First-principles data

crystal, symmetry, case, functional, remark, result
rhombohedral RhBi2AgO6, R3, -, DFT (r2SCAN), -, heat of formation -0.92 eV per atom
orthorhombic MgSiP2, Pna21, holes, r2SCAN+SOC, -, "Seebeck coefficient (1e+18 cm⁻³ doping, 300 K) 462 μV K⁻¹; Seebeck coefficient (1e+19 cm⁻³ doping, 300 K) 269 μV K⁻¹; Seebeck coefficient (1e+20 cm⁻³ doping, 300 K) 111 μV K⁻¹; Seebeck coefficient (1e+21 cm⁻³ doping, 300 K) 79 μV K⁻¹"
triclinic NpHg2O4, P-1, -, r2SCAN+rVV10, -, phonon free energy at 50 K 45 meV/atom; phonon free energy at 100 K 40 meV/atom; phonon free energy at 200 K 21 meV/atom; phonon free energy at 298 K -7 meV/atom; phonon free energy at 600 K -134 meV/atom; phonon free energy at 1000 K -359 meV/atom
tetragonal CuLaSb2, P4/nmm, -, PBEsol+SOC, -, superconducting critical temperature T_c at μ* = 0.10 0.25 K; superconducting critical temperature T_c at μ* = 0.16 0.00 K
monoclinic VP4, C2/c, at 600 K, DFT (r2SCAN), -, ω at 50% κ_ph accumulation 102 cm⁻¹; ω at 90% κ_ph accumulation 232 cm⁻¹
orthorhombic In2SiF6, Fmmm, electron transport, HSE06+SOC, -, "Seebeck coefficient (1e+18 cm⁻³ doping, 600 K) -612 μV K⁻¹; Seebeck coefficient (1e+19 cm⁻³ doping, 600 K) -414 μV K⁻¹; Seebeck coefficient (1e+20 cm⁻³ doping, 600 K) -224 μV K⁻¹; Seebeck coefficient (1e+21 cm⁻³ doping, 600 K) -78 μV K⁻¹"
baddeleyite-type NbON, P21/c, electrons, HSE06+SOC, -, maximum PF/τ at room temperature 14 ×10¹⁰ W/(m K² s); maximum PF/τ at 600 K 36 ×10¹⁰ W/(m K² s); maximum PF/τ at 900 K 52 ×10¹⁰ W/(m K² s)
Ti2FeNiSb2, R3m, -, DFT (r2SCAN), -, Ti c-axis RMS displacement at 298 K 0.066 Å; u_rms of Ti perpendicular to c at 298 K 0.067 Å; Fe c-axis RMS displacement at 298 K 0.062 Å; u_rms of Fe perpendicular to c at 298 K 0.060 Å; Ni c-axis RMS displacement at 298 K 0.065 Å; u_rms of Ni perpendicular to c at 298 K 0.068 Å
orthorhombic ZnMgTe2, Pmn21, at 300 K, r2SCAN+rVV10, -, median phonon mean free path for heat conduction 260 nm; median heat-carrier speed 2.0 km s⁻¹; median relaxation time of heat-carrying phonons 140 ps
Sr6Se5, C2/m, electrons, r2SCAN+SOC, "The undoped crystal's own electrons and holes change the coefficient by 10 μV/K or more up to 10¹⁹ per cm³ at 600 K and up to 10²⁰ at 900 K, and the second set's often at heavier doping and lower temperature too. Those values hang on the gap, and on giving electrons and holes the same relaxation time. r2SCAN usually makes a gap too narrow. HSE06 gives these bands a gap of 0.71 eV", "Seebeck coefficient (1e+18 cm⁻³ doping, 300 K) -525 μV K⁻¹; Seebeck coefficient (1e+19 cm⁻³ doping, 300 K) -329 μV K⁻¹; Seebeck coefficient (1e+20 cm⁻³ doping, 300 K) -148 μV K⁻¹; Seebeck coefficient (1e+21 cm⁻³ doping, 300 K) -31 μV K⁻¹"
tetragonal BeAg2SiTe4, I-4, -, r2SCAN+rVV10, -, axial strain ε_a (%) at a volume strain of 1% 0.29; percent c-axis strain at 1% volumetric strain 0.42
rhombohedral Cr3GaMn2S8, R-3m, -, DFT (r2SCAN), -, average phonon frequency of the Mn atoms 174 cm⁻¹; average phonon frequency of the Ga atoms 149 cm⁻¹; average phonon frequency of the Cr atoms 235 cm⁻¹; average phonon frequency of the S atoms 265 cm⁻¹
Ba4O3F2, C2/m, holes, r2SCAN+SOC, "The holes are so heavy that they may hop rather than move in bands, which the calculation assumes", maximum PF/τ at room temperature 8.7 ×10¹⁰ W/(m K² s); maximum PF/τ at 600 K 11 ×10¹⁰ W/(m K² s); maximum PF/τ at 900 K 10 ×10¹⁰ W/(m K² s)
MgB2O4, C2/c, holes, r2SCAN+SOC, -, "Seebeck coefficient (1e+18 cm⁻³ doping, 900 K) 864 μV K⁻¹; Seebeck coefficient (1e+19 cm⁻³ doping, 900 K) 666 μV K⁻¹; Seebeck coefficient (1e+20 cm⁻³ doping, 900 K) 467 μV K⁻¹; Seebeck coefficient (1e+21 cm⁻³ doping, 900 K) 269 μV K⁻¹"
orthorhombic BiSbO3, Pnnm, holes, HSE06+SOC, -, "Seebeck coefficient (1e+18 cm⁻³ doping, 300 K) 698 μV K⁻¹; Seebeck coefficient (1e+19 cm⁻³ doping, 300 K) 500 μV K⁻¹; Seebeck coefficient (1e+20 cm⁻³ doping, 300 K) 304 μV K⁻¹; Seebeck coefficient (1e+21 cm⁻³ doping, 300 K) 126 μV K⁻¹"
monoclinic Ba6TeSe2S3, C2/m, at 300 K, r2SCAN+rVV10, -, "κ_L,a 3.5 W/(m K); b-axis lattice thermal conductivity 3.4 W/(m K); c-axis phonon thermal conductivity k_ph 3.4 W/(m K)"